According to r²SCAN, the (102) surface of NdMnPO [P4/nmm] (ending in MnO over P) has a surface formation energy of 0.93 J m⁻².

According to r2SCAN+U, the (010) surface of SrNi2Fe(PO4)3 [Imma] (ending in half a plane of O over half a plane of SrPO2, half a plane of O and NiO2) has a surface formation energy of 0.79 J m⁻².

At the r²SCAN level, the (010) Zn3Se2S surface [Cc, #9] (Zn2SeS termination above Zn2Se2) shows a surface formation energy of 0.48 J m⁻².

According to r²SCAN, the (110) surface of Ti4GeSi7 [P-1] (ending in TiGe over Si) has a surface formation energy of 1.61 J m⁻².

At the r2SCAN+rVV10 level, the (021) surface of Ta2NiS5 [Cmcm] (ending in S over S, Ta, Ni and S) shows a surface formation energy of 0.38 J m⁻².

At the r²SCAN level, the (001) surface of HfCo2Si2 [I4/mmm] (ending in half a plane of Hf over Si) shows a surface formation energy of 2.18 J m⁻².

At the r²SCAN level, the (131) MgPd5 surface [Cmmm, #65] (MgPd5 termination above MgPd5) shows a surface formation energy of 1.46 J m⁻².

According to r²SCAN, the (101) LaRu2Si2 surface [I4/mmm, #139] (half a layer of La termination above Ru) has a surface formation energy of 2.19 J m⁻².

According to r²SCAN, the (0001) glaserite-type Cs3NaMo2O8 surface (half a layer of Na termination above Cs) has a surface formation energy of 0.27 J m⁻².

According to r2SCAN+rVV10, the (100) BaTeS3 surface [Pnma, #62] (Te termination above 3 S) has a surface formation energy of 0.39 J m⁻².

At the r²SCAN level, the (010) Zr5Sb3 surface [Pnma, #62] (Sb termination above Zr) shows a surface formation energy of 1.02 J m⁻².

According to r²SCAN, the (100) CsSb2F7 surface [C2/c, #15] (half a layer of F termination above SbF) has a surface formation energy of 0.24 J m⁻².

According to r²SCAN, the (101) surface of Ni5Sb2 [C2/m] (ending in Ni5Sb2 over Ni5Sb2) has a surface formation energy of 1.30 J m⁻².

According to r2SCAN+rVV10, the (100) Rb2HgSnTe4 surface [I-42m, #121] (2 Te termination above Rb2HgSn) has a surface formation energy of 0.31 J m⁻².

At the r²SCAN level, the (010) Rb2Li2GeO4 surface [P-1, #2] (O termination above Rb) shows a surface formation energy of 0.50 J m⁻².

According to r2SCAN+rVV10, the (1-10) C7H12Li2O11S surface [P-1, #2] (Li termination above O and H) has a surface formation energy of 0.31 J m⁻².

According to r²SCAN, the (010) silver gallate surface [Pna21, #33] (O termination above AgGa) has a surface formation energy of 1.21 J m⁻².

At the r²SCAN level, the (001) surface of FeAl6 [Cmcm] (ending in half a plane of Al over Al) shows a surface formation energy of 1.43 J m⁻².

At the r²SCAN level, the (110) YbAg2 surface [I4/mmm, #139] (YbAg2 termination above YbAg2) shows a surface formation energy of 0.81 J m⁻².

According to r²SCAN, the (10-11) TaRu3 surface [R-3m, #166] (half a layer of Ru termination above 2 Ru and TaRu) has a surface formation energy of 2.82 J m⁻².

At the r²SCAN level, the (0001) K3NaP2O6F2 surface [P-3m1, #164] (half a layer of K termination above F) shows a surface formation energy of 0.35 J m⁻².

According to r²SCAN, the (010) surface of YbTaO4 [P2/c] (ending in 2 O over Yb) has a surface formation energy of 0.82 J m⁻².

According to r²SCAN, the (101) surface of Nb3Au2 [I4/mmm] (ending in half a plane of Nb over Au, Nb and Nb) has a surface formation energy of 2.20 J m⁻².

According to r2SCAN+U, the (100) ScCrF6 surface [Fm-3m, #225] (F termination above ScCrF4) has a surface formation energy of 0.74 J m⁻².